First-principles data

Task: estimate the PBEsol result for a (10-10)-oriented film of Zr3O (approx. thickness 8 Å, S instead of the outermost O).
Answer: mean distance to the closest neighbouring atom 2.273 Å, vertical distance between the top and bottom atoms 7.747 Å and separation between a replacement atom and the closest atom in the rest of the thin film 2.467 Å

Task: estimate the r2SCAN result for the (010) surface of W2NiB2 (Immm) (9.1 Å film).
Answer: mean distance to the closest neighbouring atom 2.048 Å, slab thickness d between the centres of the outermost atoms 8.243 Å and closest atom–atom distance 1.742 Å

Q: What does r2SCAN give for the (110) surface of Pd2NiAu3Sn6 (C2/m) (4.0 Å film)?
A: The mean distance to the closest neighbouring atom is 2.646 Å, the slab thickness d between the centres of the outermost atoms is 3.480 Å and the closest atom–atom distance is 2.570 Å.

Task: estimate the r2SCAN result for the ordered W0.5Mo0.5C(100) surface (Imm2, #44) (5.8 Å slab).
Answer: mean distance to the closest neighbouring atom 2.087 Å, slab thickness d between the centres of the outermost atoms 4.172 Å and closest atom–atom distance 2.026 Å